Computed values

Compound, Space group, System, Functional, Remark, Result, measured
Ti2SnS3Se3, "P3m1, #156", -1% uniaxial strain along [1-100], r²SCAN+rVV10, -, lattice constant a 3.545 Å; lattice constant c 18.01 Å; density 4.610 g/cm³; mean distance to the nearest neighbour 2.519 Å; shortest distance from Se to its first shell of neighbours 2.547 Å; longest distance from Se to its first shell of neighbours 2.584 Å, -
NiAs-type TiTe, P63/mmc, at 3 GPa, r2SCAN, -, lattice constant a 3.651 Å; lattice constant c 7.158 Å; density 7.051 g/cm³; mean distance to the nearest neighbour 2.765 Å, "TiTe (NiAs type (B8), P63/mmc) at ambient pressure: a = 3.83, c = 6.39 Å"
HgCuBrI, "P3m1, #156", -, TM, doubtful: it includes the strain energy of another functional's geometry, energy of formation -0.11 eV/atom, -
C18H10Cl2O2S2, "P-1, #2", -0.75% uniaxial strain along [100], r2SCAN, -, mean electron mass 6.25 m_e, -